AlCdCrF$_6$ [P312, no. 149] was studied in r2SCAN+rVV10 (remark: doubtful: it relaxed to a cell whose proportions differ from the given one's by over 8%), where its mean atomic volume equals 15.0 Å³/atom.
Within DFT-r2SCAN, CoCu$_4$Sn [F$\bar{4}$3m, no. 216] (remark: not the ground state; without LO-TO splitting) is found to have an ω$_{max}$(Γ) of 344 cm⁻¹.
Au$_2$MgPd$_3$ [P$\bar{3}$m1, no. 164] (on the lattice of MgPd3Cu2) was studied in DFT-PBEsol, where its lowest q = 0 optical phonon frequency ν$_{opt}$ (minus sign if imaginary) equals 104.4 cm⁻¹.
Within DFT-PBEsol, O$_3$SSi$_2$ [C2, no. 5] is found to have a highest Γ-point phonon frequency of the simulation cell of 1041 cm⁻¹ and a mixing energy relative to SiS$_2$ and SiO$_2$ in the I$\bar{4}$2d structure of 61.78 meV per atom.
Within DFT-PBEsol, CuPtZr$_4$ [I422, no. 97] is found to have a bulk elastic modulus of 136 GPa.
Within DFT-HSE06, CoGa$_2$Ru [P4/mmm, no. 123] is found to have a Debye temperature from elastic constants of 492.5 K.
CuGaRh$_2$ [Fm$\bar{3}$m, no. 225] was studied in PET-OMAD-S (machine-learned potential) (remark: without LO-TO splitting), where its ω$_{max}$(Γ) equals 228 cm⁻¹.
AsIn$_4$N$_2$P [P$\bar{4}$2m, no. 111] was studied in PET-OMAD-S (machine-learned potential), where its mean atomic volume equals 20.6 Å³/atom.
ClIK [Cm, no. 8] was studied in DFT-r2SCAN, where its Debye temperature from elastic constants equals 96.32 K.
Within GW (G0W0@PBE), Ge$_2$O$_8$TiZr [Immm, no. 71] is found to have a calculated VBM–CBM gap of 3.08 eV.
ordered In$_{0.5}$Al$_{0.5}$N [P3m1, no. 156] was studied in DFT-r2SCAN, where its lowest q = 0 optical phonon frequency ν$_{opt}$ (minus sign if imaginary) equals 151.5 cm⁻¹, its mean phonon thermal conductivity κ$_{ph}$ at a temperature of 300 K equals 90.33 W/mK, its lattice thermal conductivity perpendicular to the c axis at 300 K equals 97.17 W/mK and its isotropic average of the lattice thermal conductivity tensor at 300 K in the absence of isotopic disorder equals 91.31 W/mK.
Ba$_2$Li$_2$S$_5$Zr [C2/m, no. 12] (+1% biaxial strain in the (001) plane) was studied in evGW0@r2SCAN, where its calculated VBM–CBM gap equals 2.49 eV.